{"compound": "LiNbO3-type zinc tin trioxide", "method": "r2SCAN", "m_h* (Fröhlich model) [m₀]": 3.4, "electron Fröhlich mass [m₀]": 0.23}
{"compound": "CeHf3O8", "space_group": "P-1", "method": "r2SCAN", "m_h* (Fröhlich model) [m₀]": 3.5}